Calculated properties

At the hybrid DFT (HSE06) level, Ba2PbNb2O8 (R-3m, no. 166) shows a computed band gap of 4.6 eV.
According to DFT-PBEsol, Sr2Cu2SbAs (Imma) has a computed band gap of 0.0 eV.
According to hybrid DFT (HSE06), the (110) surface of LaYNiCu (F-43m) (9.8 Å film) has a computed band gap of 0.0 eV.
At the hybrid DFT (HSE06) level, a (11-20) film of RhPd (about 10 Å thick, with Au for the outermost Pd) shows a computed band gap of 0.0 eV.
At the DFT (r2SCAN) level, the (11-20) surface of MgCN2 (P63/mmc) (6.5 Å film) shows a computed band gap of 3.9 eV.
According to hybrid DFT (HSE06), the (110) facet of Ge2SbTe4 (C2/m, no. 12) (11.6 Å thin film) has a computed band gap of 0.0 eV.
According to hybrid DFT (HSE06), the (001) facet of LaSbO4 (C2/c, no. 15) (10.2 Å thin film) has a computed band gap of 3.8 eV.
According to hybrid DFT (HSE06), the (11-20) facet of TiSiC2 (R3m, no. 160) (4.8 Å thin film) has a computed band gap of 0.3 eV.
At the hybrid DFT (HSE06) level, the (010) facet of Hg2Zn3Se4Te (R3m, no. 160) (6.3 Å thin film) shows a computed band gap of 2.0 eV.
According to hybrid DFT (HSE06), the (11-20) surface of SrPdNiZn (R3m) (6.4 Å film) has a computed band gap of 0.0 eV.
At the r2SCAN+SOC level, the (11-20) facet of Pt2CuIn4 (R-3m, no. 166) (6.4 Å thin film) shows a computed band gap of 0.0 eV.
At the HSEsol level, InSb3SeSTe4 (Pm) shows a computed band gap of 0.6 eV.
According to HSEsol, a (100) film of Fe2Co3Ni2 (about 8 Å thick (on the ordered crystal's own axes), with Cu for the outermost Fe) has a computed band gap of 0.0 eV.
According to DFT-PBEsol, a (001) slab of Y5InTe4 (~9 Å thick, indexed on the ordered crystal's axes, outermost In replaced by Tl) has a computed band gap of 0.0 eV.
According to hybrid DFT (HSE06), the (10-10) facet of La3Ir2PtSn3 (P-62m, no. 189) (6.5 Å thin film) has a computed band gap of 0.0 eV.
According to hybrid DFT (HSE06), the (100) facet of Hf6FeNi (I4/mmm, no. 139) (4.5 Å thin film) has a computed band gap of 0.0 eV.
At the vdW-DF-cx level, a 2D slab of PbClI (P3m1, no. 156) (3-layer) shows a computed band gap of 2.3 eV.
At the HISS level, the (11-20) surface of GaAlBi2 (R3m) (11.2 Å film) shows a computed band gap of 0.7 eV.
At the DFT-PBEsol level, a (010) film of Ti5TaCo6 (about 12 Å thick ({110} on the underlying cubic axes), with Ir for the outermost Co) shows a computed band gap of 0.0 eV.
According to HISS, Ni3Ti-type ZrPd3 has a computed band gap of 0.0 eV.
At the HSE06+D3 level, a 2D slab of ordered ZrS1.75Se0.25 (Cm, no. 8) (1-layer-thick film) shows a computed band gap of 1.8 eV.
According to HISS, Pb6S2SeTe3 (C2/m) has a computed band gap of 1.1 eV.
According to PBEsol+DMFT, TiAl5 (Cmmm, no. 65) has a computed band gap of 0.0 eV.
According to v2-sregTM, Nb2Co3Ge (P6_3/mmc, no. 194) has a computed band gap of 0.0 eV.